Relaxed structures from a DFT study of these cases:
- an N vacancy with added H near the interface of Al2O3 on GaN(0001)
- an N vacancy near the interface of Al2O3 on GaN(0001)

They can include metastable forms and reference structures, such as a clean host or a free molecule. Learned potentials proposed many of the starting structures, and made any amorphous part.

A periodic cell (Al52Ga75H5N74O79, charge -1, net moment 1 μB), relaxed in r2SCAN:
285
Lattice="11.4785 0 0 -0.4415 11.47 0 -0.3313 -0.3754 23.6772" pbc="T T T"
N 7.896 5.501 0.033
N 0.815 10.085 0.044
N 8.771 2.467 0.114
N 2.541 4.021 0.098
N 4.788 6.261 0.138
N 6.994 8.561 0.142
N 6.568 0.188 0.224
N 0.358 1.692 0.198
N 10.994 4.798 0.151
N 1.719 7.071 0.245
N 3.938 9.391 0.162
N 10.083 7.837 0.304
N 9.179 10.895 0.285
Ga 5.181 1.491 0.678
Ga 2.177 2.205 0.719
Ga 7.381 3.745 0.681
Ga 2.567 10.633 0.745
Ga 10.505 3.018 0.788
Ga 4.337 4.476 0.752
Ga 9.606 6.01 0.824
Ga 6.587 6.755 0.766
Ga 3.527 7.586 0.777
Ga 5.699 9.84 0.817
Ga 10.991 11.338 0.81
Ga 8.327 0.741 0.857
Ga 1.262 5.277 0.862
Ga 0.388 8.349 0.878
Ga 8.715 9.087 0.893
N 5.201 1.448 2.663
N 2.127 2.211 2.681
N 10.528 2.986 2.733
N 7.416 3.735 2.676
N 4.328 4.49 2.705
N 6.581 6.789 2.716
N 3.549 7.593 2.671
N 5.691 9.875 2.745
N 2.556 10.629 2.701
N 10.973 11.377 2.748
N 8.312 0.704 2.78
N 1.276 5.319 2.804
N 9.645 6.019 2.767
N 0.414 8.31 2.813
N 8.754 9.096 2.809
Ga 3.444 0.938 3.348
Ga 5.656 3.221 3.338
Ga 4.808 6.277 3.335
Ga 3.908 9.371 3.35
Ga 6.529 0.195 3.371
Ga 0.37 1.701 3.373
Ga 8.749 2.495 3.38
Ga 2.565 3.991 3.383
Ga 10.987 4.768 3.415
Ga 7.873 5.503 3.374
Ga 10.099 7.808 3.41
Ga 6.981 8.573 3.4
Ga 0.814 10.104 3.421
Ga 9.197 10.889 3.408
Ga 1.857 7.107 3.584
N 6.513 0.177 5.318
N 3.424 0.91 5.304
N 0.336 1.694 5.33
N 8.727 2.461 5.334
N 5.644 3.213 5.297
N 2.548 3.92 5.333
N 7.861 5.512 5.323
N 4.795 6.263 5.281
N 10.006 7.826 5.35
N 6.949 8.589 5.339
N 3.873 9.362 5.294
N 10.926 4.715 5.358
N 0.755 10.138 5.361
N 9.169 10.886 5.356
Ga 3.271 7.492 5.714
Ga 5.178 1.439 5.946
Ga 4.305 4.499 5.915
Ga 6.524 6.792 5.941
Ga 5.61 9.856 5.949
Ga 11.368 -0.07 6.009
Ga 8.27 0.679 5.968
Ga 2.103 2.16 5.986
Ga 10.49 2.951 5.991
Ga 7.401 3.738 5.954
Ga 9.626 6.025 5.978
Ga 0.282 8.361 6.042
Ga 8.71 9.099 5.979
Ga 2.539 10.596 5.964
Ga 1.225 5.194 6.057
H 0.842 6.81 6.072
N 3.334 7.541 7.772
N 8.262 0.657 7.925
N 5.155 1.442 7.897
N 7.395 3.731 7.909
N 4.29 4.492 7.867
N 9.585 6.016 7.935
N 6.506 6.808 7.89
N 8.725 9.089 7.934
N 5.593 9.866 7.901
N 2.503 10.617 7.92
N -0.107 -0.092 7.967
N 2.078 2.172 7.952
N 10.486 2.936 7.958
N 0.286 8.35 8.019
N 1.185 5.19 8.059
Ga 4.703 6.306 8.425
Ga 5.614 3.227 8.502
Ga 1.619 7.037 8.544
Ga 6.94 8.608 8.508
Ga 3.811 9.312 8.48
Ga 6.478 0.185 8.552
Ga 3.409 0.907 8.583
Ga 0.325 1.666 8.641
Ga 8.708 2.437 8.551
Ga 2.562 3.944 8.568
Ga 10.864 4.728 8.608
Ga 7.811 5.526 8.554
Ga 10.021 7.788 8.607
Ga 0.763 10.098 8.637
Ga 9.165 10.873 8.588
N 5.612 3.246 10.435
N 4.742 6.321 10.373
N 6.958 8.662 10.444
N 3.819 9.351 10.446
N 6.455 0.241 10.504
N 3.382 0.911 10.546
N 8.714 2.439 10.494
N 2.59 3.955 10.53
N 7.782 5.53 10.524
N 9.19 10.882 10.54
N 0.324 1.63 10.643
N 10.836 4.734 10.587
N 1.665 7.019 10.555
N 10.03 7.746 10.563
N 0.778 10.024 10.602
Ga 7.371 3.714 11.049
Ga 1.201 5.203 10.989
Ga 6.47 6.867 11.049
Ga 5.59 9.91 11.039
Ga 4.36 4.559 11.057
Ga 3.453 7.573 11.072
Ga 8.739 9.106 11.098
Ga 8.245 0.656 11.184
Ga 5.122 1.518 11.173
Ga 2.107 2.198 11.209
Ga 10.45 2.917 11.155
Ga 0.313 8.23 11.241
Ga 2.523 10.596 11.201
Ga 9.501 6.013 11.284
Ga -0.537 11.267 11.309
H 8.258 0.598 12.719
O 1.1 5.021 12.835
O 6.553 7.383 12.823
O 7.308 3.373 12.881
O 4.769 4.786 12.905
O 3.857 7.5 12.88
O 9.046 8.963 12.931
O 5.299 9.991 12.862
O 4.767 1.948 12.958
O 1.826 2.438 13.051
O 10.389 2.995 13.098
O 9.006 6.131 13.149
O -0.274 10.705 13.107
O 2.543 10.835 13.092
O 0.208 7.852 13.164
Al 5.6 3.321 13.741
Al 8.108 7.667 13.651
Al 0.512 3.582 13.79
Al 5.269 8.381 13.793
Al 8.722 2.91 13.891
Al 4.012 6.062 13.912
Al 0.83 6.376 13.926
Al 4.152 10.9 13.939
Al 10.551 9.19 14.069
Al 1.12 11.136 14.295
Al 2.859 2.402 14.513
O 8.653 1.336 14.754
O -0.295 5.241 14.83
O 2.414 6.202 14.764
O 6.952 8.619 14.85
Al 9.335 5.747 14.92
O 5.54 0.466 15.009
O 4.119 3.618 14.995
O 4.239 9.422 14.973
O 5.067 6.858 15.058
O 9.653 7.632 15.11
O 0.42 0.788 15.166
O 3.055 0.75 15.219
O 6.644 2.983 15.232
O 8.971 4.024 15.19
O 0.716 9.632 15.236
O 9.438 10.245 15.22
Al 10.146 0.501 15.361
O 1.367 3.149 15.36
Al 7.024 1.176 15.589
O 7.518 5.944 15.655
Al 7.954 9.638 15.938
Al 6.489 7.319 16.121
Al 7.462 4.224 16.297
Al 4.503 0.846 16.498
Al 2.415 6.494 16.512
Al 0.631 1.971 16.626
Al -0.166 5.062 16.632
O 7.254 11.094 16.556
Al 4.354 3.974 16.726
Al 4.066 9.161 16.664
O 10.33 1.429 16.84
O 0.748 6.479 16.93
O 2.58 8.22 16.851
Al 0.981 9.123 16.894
O 9.724 5.835 16.958
Al 9.624 7.622 17.025
O 7.968 8.275 17.081
O 6.153 1.442 17.208
O 3.825 2.378 17.281
O 5.325 8.057 17.348
O 5.931 4.528 17.382
O 3.246 5.229 17.414
O 10.776 8.913 17.439
O -0.028 3.543 17.5
O 3.982 10.759 17.459
O 8.513 3.822 17.775
Al 9.584 2.468 18.021
Al 7.16 0.376 18.077
O 1.51 1.389 18.103
O 1.567 9.869 18.477
Al 9.073 5.368 18.695
O 8.507 1.198 18.756
Al 3.319 2.335 18.974
O 9.708 7.235 19.002
Al 5.084 7.686 19.069
Al 10.279 9.307 19.126
Al 1.541 -0.009 19.21
Al 5.91 4.644 19.218
O 5.917 10.804 19.249
O 2.141 3.686 19.325
O 8.689 10.132 19.343
O -0.62 11.025 19.32
Al 0.32 3.481 19.388
O 10.729 4.975 19.424
Al 2.939 5.327 19.374
O 4.661 6.019 19.428
O 3.759 8.825 19.422
Al 4.1 10.669 19.359
O 10.578 2.204 19.507
O 1.694 6.652 19.466
O 3.4 0.619 19.593
Al 9.872 0.509 19.68
O 4.822 3.273 19.674
O 7.559 5.216 19.707
Al 1.954 8.456 19.651
Al -0.18 6.673 19.812
O 6.52 8.1 19.928
Al 7.125 9.697 19.863
O 0.129 8.506 20.077
O 1.594 -0.27 21.143
O 6.762 2.102 21.338
O 0.558 3.641 21.311
O 3.064 5.134 21.296
O 3.992 10.643 21.311
O 9.338 0.633 21.412
O 5.835 4.776 21.509
O 2.059 8.666 21.465
O 3.413 2.298 21.553
Al 5.262 2.944 21.567
O 9 3.866 21.587
O 10.804 6.319 21.556
O 7.259 9.768 21.63
Al 3.175 0.471 21.689
Al 7.635 5.138 21.658
O 8.051 6.93 21.724
O 4.852 7.653 21.727
O 10.043 9.268 21.737
Al 0.495 9.599 21.779
Al 8.375 2.143 21.907
Al 2.249 3.656 21.894
Al 6.657 8.075 21.89
Al 10.64 4.527 21.955
Al 4.504 5.901 21.962
Al 3.688 9.021 21.996
Al 8.782 10.483 22.148
Al 9.659 7.53 22.158
H 6.273 -0.208 22.88
H 0.004 1.294 22.854
H 1.348 6.706 22.903
N 5.285 2.871 23.642
N 3.111 0.523 23.653

A periodic cell (Al52Ga75H5N74O79), relaxed in r2SCAN:
285
Lattice="11.4785 0 0 -0.4415 11.47 0 -0.3313 -0.3754 23.6772" pbc="T T T"
N 7.89 5.502 0.032
N 0.814 10.086 0.048
N 8.766 2.469 0.112
N 2.536 4.025 0.101
N 4.785 6.263 0.136
N 6.992 8.563 0.141
N 6.565 0.193 0.221
N 0.357 1.692 0.204
N 10.99 4.799 0.15
N 1.718 7.074 0.244
N 3.936 9.397 0.159
N 10.081 7.837 0.307
N 9.178 10.897 0.286
Ga 5.177 1.495 0.672
Ga 2.175 2.212 0.717
Ga 7.374 3.746 0.672
Ga 4.332 4.48 0.746
Ga 2.565 10.638 0.737
Ga 8.324 0.743 0.849
Ga 10.499 3.018 0.779
Ga 9.598 6.009 0.813
Ga 6.583 6.757 0.755
Ga 3.528 7.592 0.762
Ga 5.699 9.845 0.804
Ga 10.99 11.337 0.807
Ga 1.255 5.281 0.851
Ga 0.386 8.35 0.867
Ga 8.712 9.089 0.885
N 5.196 1.451 2.663
N 2.122 2.227 2.691
N 10.523 2.983 2.73
N 7.407 3.734 2.674
N 4.317 4.498 2.71
N 6.576 6.792 2.712
N 3.551 7.604 2.662
N 5.694 9.881 2.738
N 2.552 10.637 2.703
N 8.311 0.702 2.776
N 1.264 5.334 2.807
N 9.634 6.016 2.763
N 0.414 8.306 2.813
N 8.755 9.094 2.807
N 10.976 11.372 2.754
Ga 3.44 0.949 3.34
Ga 5.646 3.224 3.331
Ga 4.806 6.283 3.321
Ga 3.914 9.388 3.33
Ga 6.528 0.201 3.362
Ga 0.366 1.7 3.366
Ga 8.74 2.494 3.369
Ga 2.552 4.011 3.376
Ga 10.972 4.764 3.395
Ga 7.861 5.501 3.361
Ga 10.093 7.802 3.388
Ga 6.978 8.575 3.388
Ga 0.816 10.097 3.409
Ga 9.194 10.888 3.399
Ga 1.862 7.118 3.538
N 6.509 0.185 5.312
N 3.403 0.941 5.303
N 0.339 1.674 5.329
N 8.708 2.453 5.327
N 5.615 3.224 5.293
N 2.494 4.024 5.35
N 10.874 4.687 5.346
N 7.833 5.507 5.314
N 4.777 6.281 5.275
N 10.003 7.799 5.338
N 6.949 8.588 5.332
N 3.883 9.395 5.281
N 0.774 10.05 5.366
N 9.177 10.877 5.351
Ga 3.326 7.552 5.706
Ga 5.172 1.444 5.945
Ga 4.297 4.518 5.922
Ga 6.515 6.797 5.94
Ga 5.623 9.869 5.947
Ga 8.269 0.67 5.965
Ga 2.091 2.196 5.987
Ga 10.463 2.912 5.99
Ga 7.382 3.732 5.952
Ga 9.583 6.005 5.976
H 0.787 6.748 6.035
Ga 8.703 9.096 5.973
Ga 2.543 10.614 5.965
Ga 10.939 11.371 6.005
Ga 1.093 5.127 6.114
Ga 0.203 8.342 6.082
N 3.343 7.545 7.764
N 8.267 0.652 7.919
N 5.155 1.442 7.893
N 2.078 2.182 7.946
N 7.394 3.728 7.904
N 4.289 4.498 7.866
N 9.582 6.008 7.929
N 6.509 6.808 7.885
N 8.737 9.081 7.925
N 5.6 9.866 7.895
N 2.508 10.619 7.914
N -0.097 -0.104 7.958
N 10.488 2.93 7.953
N 1.183 5.198 8.049
N 0.302 8.325 8.003
Ga 4.712 6.309 8.434
Ga 5.614 3.226 8.503
Ga 6.946 8.608 8.51
Ga 3.822 9.319 8.485
Ga 6.481 0.186 8.553
Ga 3.409 0.913 8.584
Ga 0.327 1.659 8.642
Ga 8.706 2.432 8.552
Ga 2.569 3.945 8.576
Ga 10.85 4.721 8.624
Ga 7.805 5.521 8.558
Ga 1.644 7.036 8.564
Ga 10.018 7.774 8.616
Ga 0.774 10.092 8.637
Ga 9.169 10.868 8.586
N 5.612 3.247 10.43
N 4.746 6.322 10.373
N 6.964 8.662 10.441
N 3.824 9.352 10.442
N 6.459 0.241 10.499
N 3.382 0.912 10.54
N 8.717 2.438 10.49
N 2.589 3.959 10.527
N 7.785 5.528 10.522
N 9.195 10.878 10.532
N 0.327 1.626 10.637
N 10.843 4.73 10.586
N 1.672 7.017 10.552
N 10.039 7.742 10.559
N 0.782 10.015 10.592
Ga 1.204 5.203 11.004
Ga 5.596 9.911 11.043
Ga 7.372 3.712 11.051
Ga 4.364 4.56 11.062
Ga 6.476 6.867 11.056
Ga 3.462 7.576 11.079
Ga 8.743 9.105 11.101
Ga 8.249 0.654 11.184
Ga 5.125 1.516 11.172
Ga 2.109 2.197 11.215
Ga 10.452 2.911 11.161
Ga 2.526 10.596 11.202
Ga 9.503 6.011 11.292
Ga 0.318 8.227 11.253
Ga -0.533 11.262 11.309
H 8.269 0.588 12.717
O 1.1 5.025 12.839
O 6.56 7.388 12.823
O 4.771 1.946 12.95
O 7.309 3.369 12.877
O 4.772 4.787 12.902
O 3.861 7.501 12.881
O 9.053 8.96 12.928
O 5.299 9.994 12.861
O 1.825 2.444 13.05
O 10.388 2.998 13.094
O 9.011 6.13 13.145
O -0.268 10.703 13.101
O 2.543 10.833 13.085
O 0.214 7.849 13.161
Al 5.6 3.318 13.742
Al 8.114 7.669 13.66
Al 0.507 3.587 13.797
Al 5.273 8.386 13.799
Al 8.719 2.91 13.894
Al 4.018 6.063 13.916
Al 0.834 6.378 13.937
Al 4.15 10.905 13.94
Al 10.554 9.192 14.075
Al 1.123 11.136 14.298
Al 2.852 2.403 14.519
O 8.654 1.335 14.75
O -0.292 5.236 14.83
O 2.42 6.202 14.764
O 6.954 8.624 14.85
Al 9.336 5.745 14.923
O 5.542 0.47 15.006
O 4.118 3.618 14.989
O 4.239 9.427 14.972
O 5.072 6.862 15.057
O 9.654 7.631 15.105
O 3.058 0.744 15.209
O 0.42 0.786 15.17
O 6.648 2.984 15.227
O 8.974 4.024 15.19
O 0.713 9.627 15.231
O 9.438 10.246 15.218
Al 10.146 0.502 15.366
O 1.366 3.148 15.361
Al 7.027 1.177 15.589
O 7.522 5.948 15.649
Al 7.954 9.643 15.94
Al 6.493 7.321 16.123
Al 7.461 4.226 16.295
Al 4.507 0.847 16.496
Al 2.419 6.498 16.513
Al 0.628 1.975 16.631
Al -0.163 5.067 16.635
O 7.257 11.099 16.559
Al 4.352 3.976 16.722
Al 4.068 9.165 16.663
O 10.33 1.436 16.841
O 0.747 6.492 16.916
O 2.584 8.224 16.85
Al 0.981 9.118 16.891
O 9.726 5.836 16.957
Al 9.624 7.623 17.025
O 7.968 8.276 17.079
O 6.153 1.447 17.206
O 3.821 2.378 17.269
O 5.325 8.06 17.349
O 5.928 4.533 17.375
O 3.242 5.228 17.414
O 10.774 8.916 17.436
O -0.022 3.55 17.503
O 3.981 10.762 17.459
O 8.51 3.826 17.775
Al 9.576 2.47 18.024
Al 7.157 0.38 18.079
O 1.517 1.397 18.108
O 1.565 9.869 18.475
Al 9.07 5.37 18.694
O 8.504 1.2 18.76
Al 3.301 2.332 18.957
O 9.707 7.236 19
Al 5.082 7.689 19.068
Al 10.279 9.313 19.121
Al 1.54 -0.009 19.21
Al 5.904 4.644 19.209
O 2.136 3.688 19.331
O 5.915 10.807 19.25
O -0.62 11.03 19.316
Al 0.316 3.483 19.388
O 10.722 4.975 19.434
Al 2.935 5.328 19.372
O 4.658 6.022 19.431
O 3.758 8.828 19.43
O 8.691 10.134 19.351
Al 4.099 10.672 19.359
O 10.575 2.207 19.506
O 1.688 6.654 19.462
O 3.397 0.622 19.597
Al 1.952 8.458 19.649
Al 9.871 0.512 19.68
O 4.812 3.275 19.667
O 7.552 5.217 19.706
Al -0.184 6.676 19.813
O 6.518 8.103 19.93
Al 7.123 9.7 19.863
O 0.125 8.511 20.079
O 1.59 -0.269 21.146
O 6.754 2.101 21.343
O 0.553 3.638 21.315
O 3.057 5.139 21.298
O 3.991 10.648 21.315
O 9.338 0.637 21.415
O 5.83 4.774 21.512
O 2.055 8.665 21.467
O 3.412 2.302 21.562
Al 5.254 2.946 21.553
O 8.993 3.867 21.588
Al 7.629 5.138 21.648
O 10.805 6.322 21.56
O 7.257 9.77 21.633
Al 3.172 0.475 21.682
O 8.049 6.929 21.727
O 4.85 7.655 21.732
O 10.043 9.269 21.746
Al 0.491 9.599 21.774
Al 8.37 2.144 21.901
Al 2.246 3.658 21.889
Al 10.635 4.529 21.945
Al 6.655 8.077 21.883
Al 4.501 5.902 21.954
Al 3.686 9.024 21.987
Al 8.781 10.485 22.145
Al 9.656 7.531 22.156
H 6.269 -0.2 22.876
H 0.007 1.293 22.86
H 1.346 6.709 22.902
N 5.279 2.875 23.646
N 3.105 0.529 23.657

A periodic cell (Al52Ga75H5N74O79, charge +1, net moment 1 μB), relaxed in r2SCAN:
285
Lattice="11.4785 0 0 -0.4415 11.47 0 -0.3313 -0.3754 23.6772" pbc="T T T"
N 7.87 5.503 0.035
N 0.798 10.093 0.042
N 8.747 2.469 0.109
N 2.526 4.019 0.085
N 10.963 4.797 0.131
N 4.766 6.266 0.144
N 6.974 8.564 0.145
N 6.547 0.191 0.221
N 0.341 1.695 0.197
N 3.918 9.392 0.164
N 1.697 7.075 0.252
N 10.056 7.839 0.301
N 9.161 10.899 0.284
Ga 5.162 1.495 0.664
Ga 2.161 2.207 0.701
Ga 7.357 3.745 0.665
Ga 4.317 4.477 0.736
Ga 2.55 10.641 0.729
Ga 8.307 0.744 0.843
Ga 10.479 3.017 0.765
Ga 1.231 5.258 0.8
Ga 9.579 6.009 0.799
Ga 6.568 6.758 0.753
Ga 3.516 7.593 0.751
Ga 0.352 8.365 0.829
Ga 5.684 9.846 0.802
Ga 10.97 11.344 0.796
Ga 8.691 9.094 0.88
N 5.182 1.451 2.66
N 2.108 2.223 2.68
N 10.508 2.984 2.723
N 7.394 3.735 2.672
N 4.303 4.499 2.707
N 6.551 6.795 2.717
N 3.517 7.598 2.687
N 5.67 9.877 2.743
N 2.538 10.635 2.702
N 10.96 11.375 2.747
N 8.296 0.702 2.773
N 1.239 5.305 2.774
N 9.617 6.019 2.755
N 0.378 8.321 2.794
N 8.736 9.096 2.806
Ga 3.429 0.951 3.334
Ga 5.637 3.222 3.324
Ga 4.791 6.274 3.321
Ga 1.78 7.09 3.313
Ga 3.893 9.394 3.332
Ga 6.514 0.203 3.356
Ga 0.352 1.703 3.357
Ga 8.725 2.494 3.364
Ga 2.548 3.996 3.362
Ga 10.941 4.76 3.385
Ga 7.843 5.5 3.352
Ga 10.06 7.801 3.382
Ga 6.962 8.577 3.387
Ga 0.802 10.114 3.401
Ga 9.18 10.892 3.394
N 6.505 0.192 5.309
N 3.399 0.944 5.299
N 0.333 1.683 5.321
N 8.711 2.464 5.322
N 5.613 3.228 5.289
N 2.498 4.026 5.333
N 10.888 4.72 5.341
N 7.828 5.509 5.308
N 4.766 6.28 5.28
N 10.013 7.797 5.337
N 6.944 8.59 5.334
N 3.869 9.397 5.288
N 9.172 10.879 5.346
N 0.773 10.059 5.355
H 1.094 6.855 5.782
Ga 5.168 1.45 5.947
Ga 4.295 4.504 5.929
Ga 6.532 6.797 5.948
Ga 3.498 7.603 5.86
Ga 11.371 -0.087 6.002
Ga 8.27 0.681 5.964
Ga 2.084 2.199 5.983
Ga 10.466 2.928 5.988
Ga 7.379 3.732 5.953
Ga 9.574 6.009 5.98
Ga 8.703 9.101 5.976
Ga 5.636 9.889 5.955
Ga 2.53 10.634 5.976
Ga 1.112 5.14 6.088
Ga 0.195 8.368 6.075
N 3.369 7.561 7.813
N 8.268 0.661 7.915
N 5.151 1.448 7.89
N 2.073 2.195 7.938
N 10.491 2.942 7.946
N 7.391 3.734 7.901
N 4.287 4.507 7.866
N 9.579 6.015 7.925
N 6.511 6.813 7.887
N 8.739 9.086 7.923
N 5.603 9.876 7.896
N 2.506 10.626 7.917
N -0.097 -0.101 7.951
N 1.181 5.233 8.009
N 0.308 8.316 7.98
Ga 5.613 3.229 8.508
Ga 4.733 6.299 8.47
Ga 6.949 8.615 8.52
Ga 3.832 9.355 8.52
Ga 6.485 0.2 8.559
Ga 3.405 0.927 8.588
Ga 0.325 1.665 8.642
Ga 8.708 2.441 8.553
Ga 2.562 3.96 8.569
Ga 10.852 4.732 8.619
Ga 7.807 5.522 8.566
Ga 1.646 7.047 8.58
Ga 10.016 7.777 8.618
Ga 0.77 10.096 8.637
Ga 9.169 10.876 8.588
N 5.609 3.253 10.43
N 4.75 6.326 10.39
N 6.963 8.668 10.445
N 6.46 0.249 10.501
N 3.378 0.921 10.537
N 8.717 2.447 10.486
N 2.582 3.971 10.515
N 7.786 5.534 10.523
N 3.826 9.365 10.458
N 9.194 10.884 10.53
N 0.324 1.632 10.63
N 10.847 4.739 10.575
N 1.674 7.026 10.55
N 10.04 7.749 10.555
N 0.779 10.018 10.586
Ga 1.202 5.212 11.012
Ga 7.37 3.717 11.055
Ga 4.36 4.561 11.072
Ga 6.481 6.872 11.072
Ga 3.464 7.586 11.09
Ga 8.744 9.112 11.107
Ga 5.603 9.922 11.059
Ga 8.251 0.664 11.187
Ga 5.122 1.522 11.176
Ga 2.103 2.206 11.212
Ga 10.451 2.919 11.161
Ga 2.519 10.607 11.209
Ga 9.504 6.018 11.295
Ga 0.315 8.235 11.262
Ga -0.535 11.269 11.312
H 8.276 0.598 12.718
O 1.097 5.034 12.84
O 6.561 7.397 12.831
O 4.759 1.954 12.948
O 7.304 3.369 12.875
O 4.771 4.793 12.904
O 3.862 7.51 12.885
O 9.054 8.965 12.928
O 5.298 10.006 12.869
O 1.82 2.453 13.042
O 10.384 3.007 13.089
O 9.011 6.134 13.142
O -0.269 10.71 13.099
O 2.536 10.835 13.084
O 0.212 7.853 13.158
Al 5.595 3.32 13.747
Al 8.117 7.676 13.67
Al 0.503 3.595 13.799
Al 5.274 8.398 13.809
Al 8.714 2.913 13.895
Al 4.019 6.07 13.919
Al 0.832 6.385 13.944
Al 4.14 10.916 13.948
Al 10.552 9.2 14.082
Al 1.119 11.136 14.305
Al 2.85 2.402 14.511
O 8.651 1.337 14.749
O -0.294 5.238 14.83
O 2.421 6.204 14.762
Al 9.334 5.746 14.922
O 6.951 8.633 14.854
O 5.54 0.48 15.006
O 4.114 3.618 14.986
O 4.234 9.435 14.974
O 5.069 6.87 15.061
O 9.644 7.634 15.103
O 3.059 0.74 15.199
O 0.42 0.785 15.182
O 6.647 2.988 15.225
O 8.968 4.029 15.189
O 0.703 9.62 15.228
O 9.433 10.254 15.221
Al 10.143 0.51 15.372
O 1.366 3.147 15.355
Al 7.025 1.183 15.591
O 7.521 5.956 15.649
Al 7.949 9.652 15.944
Al 6.49 7.329 16.128
Al 7.453 4.234 16.29
Al 4.504 0.852 16.496
Al 2.42 6.508 16.509
Al 0.625 1.991 16.634
Al -0.159 5.087 16.636
O 7.251 11.107 16.563
Al 4.337 3.979 16.719
Al 4.066 9.175 16.665
O 10.324 1.465 16.837
O 0.739 6.531 16.888
O 2.589 8.23 16.853
Al 0.97 9.098 16.888
O 9.725 5.84 16.962
Al 9.613 7.626 17.024
O 7.961 8.283 17.083
O 6.145 1.456 17.207
O 3.808 2.38 17.265
O 5.914 4.54 17.366
O 3.222 5.228 17.416
O 5.321 8.068 17.353
O 10.76 8.918 17.436
O 0.002 3.577 17.508
O 3.976 10.77 17.463
O 8.497 3.834 17.775
Al 9.549 2.47 18.029
Al 7.141 0.384 18.081
O 1.513 1.411 18.118
O 1.552 9.865 18.472
Al 9.057 5.374 18.697
O 8.49 1.2 18.764
Al 3.281 2.329 18.95
O 9.694 7.235 19.007
Al 5.07 7.691 19.067
Al 10.269 9.321 19.116
Al 1.53 -0.01 19.203
Al 5.888 4.645 19.195
O 5.904 10.809 19.254
O -0.631 11.037 19.309
Al 0.306 3.483 19.383
O 2.13 3.689 19.353
Al 2.921 5.333 19.371
O 4.644 6.024 19.432
O 3.747 8.829 19.439
O 8.682 10.137 19.364
Al 4.09 10.673 19.359
O 10.559 2.213 19.5
O 10.702 4.973 19.457
O 1.668 6.656 19.456
O 3.387 0.62 19.601
Al 1.939 8.46 19.647
Al 9.861 0.516 19.681
O 4.801 3.277 19.663
O 7.532 5.22 19.704
Al -0.199 6.681 19.819
O 6.502 8.105 19.936
Al 7.111 9.701 19.865
O 0.11 8.518 20.082
O 1.577 -0.269 21.143
O 6.733 2.091 21.345
O 0.535 3.629 21.316
O 3.038 5.149 21.302
O 3.981 10.648 21.322
O 9.328 0.642 21.417
Al 5.238 2.944 21.539
O 5.811 4.772 21.523
O 2.039 8.661 21.471
O 3.405 2.3 21.562
O 8.966 3.867 21.583
Al 7.607 5.138 21.638
O 10.793 6.33 21.567
O 7.24 9.77 21.637
Al 3.162 0.474 21.671
O 8.028 6.928 21.729
O 4.836 7.654 21.741
O 10.028 9.271 21.752
Al 0.474 9.6 21.76
Al 8.35 2.142 21.894
Al 2.234 3.654 21.862
Al 10.611 4.529 21.914
Al 6.638 8.078 21.88
Al 4.486 5.903 21.953
Al 3.671 9.023 21.982
Al 9.634 7.535 22.146
Al 8.765 10.488 22.139
H 6.251 -0.205 22.877
H -0.011 1.297 22.852
H 1.339 6.718 22.908
N 5.264 2.874 23.649
N 3.092 0.526 23.653
